orthorhombic NiGa2ZrN4 (#31) by DFT (r2SCAN) => net magnetic moment 0.00 μB/atom
orthorhombic KTlBiF6 (#47) by HSEsol => net magnetic moment 0.00 μB/atom